Q: What does DD-PBE0 on HSE06 geometries give for phosphorus-site oxygen adjacent to phosphorus-site nitrogen (O_P–N_P) in zinc-blende InP (F-43m) (0 charge state, S = 1/2, symmetry close to Cs)?
A: The combined contribution of all indium atoms to the net spin magnetisation is 0.48 electrons, the combined contribution of all nitrogen atoms to the net spin magnetisation is 0.09 electrons, the combined contribution of all oxygen atoms to the net spin magnetisation is 0.07 electrons and the combined contribution of all phosphorus atoms to the net spin magnetisation is 0.35 electrons.

Task: estimate the r²SCAN on HSE06 geometries result for an indium monovacancy adjacent to indium-site tungsten (V_In–W_In) in cubic In2O3 (S = 1/2 center of charge +1 and roughly C1 symmetry, on one In site coordinated by 6 O at 2.18 Å on average and another by 6 O at 2.19 Å on average) (remark: this charge is never the stable one).
Answer: combined contribution of all indium atoms to the net spin magnetisation -0.02 electrons, combined contribution of all oxygen atoms to the net spin magnetisation 1.02 electrons and combined contribution of all tungsten atoms to the net spin magnetisation 0.00 electrons